Simulation summary

AlGa2B3N6(010) surface (Cm), film 12.9 angstroms in thickness
functional: PET-MAD-S 1.6 (machine-learned potential)
remark: doubtful: the cells may differ in a second way, such as a distortion that only some of them made, so their differences needn't come from the stated change
specific surface energy: 0.3 J/m²

Cd2MgSeTe2 (P3m1), (11-20) surface, 6.8 Å film
functional: PBEsol
remark: doubtful: it includes the strain energy of another functional's geometry
specific surface energy: 0.4 J/m²

SrPbHf2O6(100) surface (I-42m), film 8.6 angstroms in thickness
functional: MACE-MPA-0 (machine-learned potential)
specific surface energy: 1.1 J/m²

Si2CGe(100) surface (Pmn21), film 6.8 angstroms in thickness
functional: r²SCAN
remark: doubtful: it includes the strain energy of another functional's geometry
specific surface energy: 1.3 J/m²